Task: estimate the r2SCAN+rVV10 result for AuO8Se2Tl [C2/m, no. 12].
Answer: calculated gap's slope with the logarithm of the volume 4.21 eV, gap's slope with pressure -134.8 meV per GPa and calculated least direct gap's slope with the logarithm of the volume 4.30 eV